Computed values

compound & method & remark & result \\
\hline
Nb(110) on top of Mo-terminated Mo$_2$B(001) (CuAl2 type) & r2SCAN+rVV10 & this method failed its lab check & work of separation (WoS) 5.23 J/m^2; effective work of adhesion min(W$_{sep}$, 2γ_metal) 4.96 J/m^2; contact angle (CA) 0 ° \\
crystalline V$_3$TiN$_4$ deposited on a-HfO$_2$, with 7 O/nm² at the interface & r2SCAN meta-GGA & a learned potential made the glass; this method failed its lab check & effective gate work function φ$_m$,eff 4.312 eV \\